First-principles data

- adsorbate-free Ru(0001), surface Ru atom (bonded to 9 Ru, and to 2 C and Ru of the adsorbate; level with the adsorbate-free surface's top heavy atom) beside the adsorbed product of the step Ru(dmbd)(CO)3 → Ru(dmbd)(CO)2* + CO* (dmbd = 2,3-dimethylbutadiene), surface coverage 0.99 nm⁻²: RPBE ΔSCF on r2SCAN+rVV10 geometries (remark: its lab check passed, but had no case like this; the product may have lower forms) binding energy of the Ru 3d5/2 photoemission line (zero at the Fermi level, calibrated using one measured line) 279.82 eV, ruthenium 3d5/2 core-electron binding energy shift (ΔCEBE) from the same level in the substrate -0.18 eV